Computed values

Compound	Symmetry	System	Method	Remark	Result
B11 ZrAg	P4/nmm	r2SCAN structure	PBEsol	-	ballistic conductance per unit area across the (001) plane 0.490 ×10¹⁵ S/m²; ballistic conductance per unit area across the (100) plane 0.616 ×10¹⁵ S/m²; ballistic conductance per unit area across the (110) plane 0.586 ×10¹⁵ S/m²; ballistic conductance per unit area across the (101) plane 0.595 ×10¹⁵ S/m²; ballistic conductance per unit area across the (111) plane 0.588 ×10¹⁵ S/m²
an adlayer of acac on Si-terminated NiSi2(111)	-	1.15 nm² cell, acac: acetylacetonate	rev-vdW-DF2	not checked against measurements	adlayer formation energy per adsorbate at 0.9 nm⁻², from CH₄(g), H₂O(g) and H₂(g) 4.03 eV; adlayer formation energy per adsorbate at 1.7 nm⁻², from CH₄(g), H₂O(g) and H₂(g) 4.06 eV; adlayer formation energy per adsorbate at 2.6 nm⁻², from CH₄(g), H₂O(g) and H₂(g) 4.24 eV; adlayer formation energy per adsorbate at 3.5 nm⁻², from CH₄(g), H₂O(g) and H₂(g) 4.39 eV; adlayer formation energy per adsorbate at 4.3 nm⁻², from CH₄(g), H₂O(g) and H₂(g) 4.45 eV; adlayer formation energy per adsorbate at 5.2 nm⁻², from CH₄(g), H₂O(g) and H₂(g) 4.64 eV